{"formula": "berlinite (AlPO4)", "sg": "P3121", "xc": "r²SCAN", "modulus of rigidity (G) [GPa]": 33.3, "E [GPa]": 74.8, "Poisson's ratio σ": 0.12, "density ρ [g/cm3]": 2.61, "B [GPa]": 32.7, "AU": 0.87, "experiment": "shear modulus 33.02 GPa (α-quartz type, 298 K, Hill average from single-crystal constants, ultrasonic pulse), Poisson's ratio 0.09 (α-quartz type, 298 K, Hill average from single-crystal constants, ultrasonic pulse), density 2.616 g/cm³ (berlinite, X-ray cell), bulk modulus 29.3 GPa (α-quartz type, 298 K, adiabatic, Hill average from single-crystal constants, ultrasonic pulse)"}
{"formula": "CH7N7O4", "sg": "P-1", "xc": "r2SCAN+rVV10", "modulus of rigidity (G) [GPa]": 6.0, "E [GPa]": 16.3, "Poisson's ratio σ": 0.36, "density ρ [g/cm3]": 1.78, "B [GPa]": 16.5, "AU": 13}